Task: estimate the r²SCAN result for the H interstitial near the interface between HfO2/SiO2 and Si0.75Ge0.25(001) strained to Si (0.1 Å into the Si0.75Ge0.25 from interface 1, the upper (001) face of Si0.75Ge0.25 against SiO2, bonded to 1 Ge + 1 Si at charge +1, bonded to 1 Si at charge -1, Fermi level at the VBM of Si0.75Ge0.25, against H2 molecules) (remark: one site in one model; not checked against measurements).
Answer: formation energy (charge +1) 0.64 eV, formation energy (charge 0) 0.89 eV and formation energy (charge -1) 1.36 eV

Q: What does HSE give for interstitial O in amorphous In2O3 (mean over 7 sites with 4 In around the defect's anion, Fermi level at the conduction band minimum, against ½O2) (remark: a learned potential made the glass; not checked against measurements, and a related check on crystals missed)?
A: The formation energy (charge -2) is -0.48 eV.

Q: What does rev-vdW-DF2 give for SiH2I adsorbed on Si-terminated tetragonal MoSi2(112) precovered with 2.4 (CH3)3CN per nm² (1.65 nm² cell) (remark: this method missed its lab check on clean surfaces)?
A: The formation energy (against SiH4(g), HI(g) and H2(g)) is -1.37 eV.

Task: estimate the HSE result for a Si vacancy near the interface of SiO2 on Si(111) (3.8 Å into the Si from interface 2, at a site bonded to 4 Si, Fermi level at the VBM of Si, against Si) (remark: one site in one model; a nearby site is lower; a lower state of another sort isn't counted; includes a wider rearrangement of the stack; the defect moves or rebonds away from this site; not checked against measurements).
Answer: formation energy (charge 0) 3.62 eV